Simulation summary

Q: What does r²SCAN give for CaLaCu4 (space group Immm)?
A: The absolute value of eQV_zz/h at the lanthanum nucleus is 18.7 MHz, the highest nuclear quadrupole resonance frequency of lanthanum is 3.80 MHz, the EFG Vzz (Cu) is 4.74 ×10²¹ V/m², the asymmetry parameter η of the Cu EFG tensor is 0.06, the absolute value of eQV_zz/h at the copper nucleus is 25.2 MHz and the highest nuclear quadrupole resonance frequency of copper is 12.6 MHz.

Task: estimate the r²SCAN result for LaZn₃Ga (space group I4mm, #107).
Answer: absolute value of eQV_zz/h at the gallium nucleus 11.6 MHz and highest nuclear quadrupole resonance frequency of gallium 5.78 MHz

Q: What does r²SCAN give for Ba₂MgPd₄Sn₃ (space group P4̄m2, #115)?
A: The absolute value of eQV_zz/h at the magnesium nucleus is 6.55 MHz and the highest nuclear quadrupole resonance frequency of magnesium is 1.97 MHz.

Q: What does r²SCAN give for Ba₂Cu₃VS₆ (space group C2/c, #15)?
A: The absolute value of eQV_zz/h at the vanadium nucleus is 2.43 MHz and the highest nuclear quadrupole resonance frequency of vanadium is 0.519 MHz.

Q: What does r2SCAN+U give for CsTiP₂O₇ (space group P2₁/c, #14)?
A: The absolute value of eQV_zz/h at the titanium nucleus is 39.5 MHz and the highest nuclear quadrupole resonance frequency of titanium is 8.45 MHz.

Q: What does r2SCAN+U give for CaMn₂O₄ (space group Cmcm, #63)?
A: The absolute value of eQV_zz/h at the manganese nucleus is 7.66 MHz and the highest nuclear quadrupole resonance frequency of manganese is 2.28 MHz.

Q: What does r2SCAN+rVV10 give for CsGdAuTe₃ (space group Cmcm, #63)?
A: The absolute value of eQV_zz/h at the gadolinium nucleus is 188 MHz and the highest nuclear quadrupole resonance frequency of gadolinium is 101 MHz.

Q: What does r2SCAN+rVV10 give for GaC₄N₂H₄Cl₃ (space group C2/c, #15)?
A: The absolute value of eQV_zz/h at the nitrogen nucleus is 3.42 MHz and the highest nuclear quadrupole resonance frequency of nitrogen is 2.94 MHz.